crystal	symmetry	system	theory	remark	result
IGZO (InGaZnO4)	P2/m	gallium–oxygen divacancy, S = 1/2 center in charge state 0 on the O site (2 Ga + 2 Zn, d_avg = 1.99 Å), symmetry close to C1, host with ordered rows of Ga and Zn	PBEsol on HSE06 geometries	-	total net spin on gallium atoms -0.01 electrons; total net spin on indium atoms 0.00 electrons; total net spin on oxygen atoms 0.92 electrons; total net spin on zinc atoms 0.09 electrons
wurtzite gallium nitride	-	oxygen replacing nitrogen next to a vacancy on the gallium sublattice, spin-1/2 center with charge -1 and roughly C1 symmetry	DD-PBE0 on HSE06 geometries	-	total net spin on gallium atoms -0.01 electrons; total net spin on nitrogen atoms 1.01 electrons; total net spin on oxygen atoms 0.00 electrons
β-gallium oxide	-	phosphorus replacing oxygen, charge state +2, total spin 1/2, O site with CN = 3 (avg. O–Ga 1.91 Å), point group ≈ C1	DD-PBE0 on HSE06 geometries	this charge is never the stable one	total net spin on gallium atoms 0.09 electrons; total net spin on oxygen atoms 0.32 electrons; total net spin on phosphorus atoms 0.59 electrons
diamond cubic silicon	-	substitutional gallium atom next to a substitutional tin atom, q = 0, S = 1/2, approximately C_3v symmetry	PBEsol on HSE06 geometries	probably depends on the cell's size	total net spin on gallium atoms 0.08 electrons; total net spin on silicon atoms 0.81 electrons; total net spin on tin atoms 0.11 electrons
3C-gallium phosphide	-	vacancy on the gallium sublattice, q = -1, S = 1, approx. C3v	DD-PBE0 on HSE06 geometries	-	total net spin on gallium atoms 0.20 electrons; total net spin on phosphorus atoms 1.80 electrons
alpha-quartz silica	-	gallium replacing silicon, q = +1, S = 1, approximate C1 symmetry	DD-PBE0 on HSE06 geometries	HSE06, which gave the structure, may spread the hole too far	total net spin on gallium atoms -0.01 electrons; total net spin on oxygen atoms 2.04 electrons; total net spin on silicon atoms -0.03 electrons